First-principles data

crystal  space group  experimental value  method  remark  enthalpy of formation [eV per atom]
Na5H4F  C2/m  -  r2SCAN+D3(BJ)-ATM  -  -0.85
CsSn2Br5  I4/mcm  -  r2SCAN  -  -1.29
Ti2Rh3  I4/mmm  -  HSE06  doubtful: it includes the strain energy of another functional's geometry  -0.92
Nb3V3Pt2  R32  -  MACE-MPA-0 (machine-learned potential)  -  -0.39
HfVMnSi2  C2/m  -  PET-OMat-S (machine-learned potential)  -  -0.51
PbGeAs4Te8  Cm  -  PET-OMat-S (machine-learned potential)  doubtful: it includes the strain energy of another functional's geometry  -0.06
Ba3O  Cmme  -  HSE06  doubtful: it includes the strain energy of another functional's geometry  -1.31
Cu4Hg2Si2Te7S  P1  -  HSE06  -  -0.26
Ni3C  R-3c  Ni3C (hexagonal, R-3c): formation enthalpy 36 kJ/mol (298 K)  PBEsol  -  0.01
V3W2Mo3  Immm  -  N12  doubtful: it includes the strain energy of another functional's geometry  -0.09
GaBAl3N5  Cm  -  PET-OMat-S (machine-learned potential)  -  -1.06
Cu2PtNiAl4  P4/mmm  -  optB88-vdW  doubtful: it includes the strain energy of another functional's geometry  -0.50
BaAl2Ge2  I4/mmm  -  PBEsol  -  -0.42
YRhAl4Ge2  R-3m  -  PET-OMAD-S (machine-learned potential)  -  -0.60
Hf2CoAu  P21/m  -  MS-PBEl  doubtful: it includes the strain energy of another functional's geometry  -0.51
TaW3Mo8  Immm  -  r2SCAN+SOC  -  -0.05